Simulation summary

| Crystal | Space group | Method | Atomic volume [Å^3/atom] |
|---|---|---|---|
| BeB2N2 | #166 | r²SCAN | 7.0 |
| Cd2SbI | #122 | r²SCAN+rVV10 | 37.1 |
| LiSr2CuH6 | Fm-3m | r²SCAN+rVV10 | 10.6 |
| Re2Ga3Ge3 | #65 | r²SCAN | 18.3 |